formula & case & method & remark & Si-29 contact hyperfine constant [MHz] & anisotropic part b of the silicon-29 hyperfine interaction (where A∥ = a + 2b) [MHz] \\
\hline
c-Si & Au_Si-Sb_Si complex, charge -1, spin 1/2, about Cs symmetry, nucleus: Si with 3 Si at 2.32 to 2.33 Å and 1 Au at 2.35 Å, 2.35 Å from the atom with the most spin & PBEsol on HSE06 geometries & rough, as it's sensitive to the k-mesh; the isotropic part lacks core polarization & 9.69 & 0.04 \\
4H-CSi & vanadium atom occupying a Si lattice site, 4H polytype, charge 0, spin 1/2, on the quasi-cubic site of Si, about Cs symmetry, nucleus: Si with 4 C at 1.87 to 1.89 Å, 3.09 Å from the atom with the most spin, mean of 2 alike, the higher in isotropic coupling's size of 2 such & HSE06 & the isotropic part lacks core polarization & -22.4 & -1.44 \\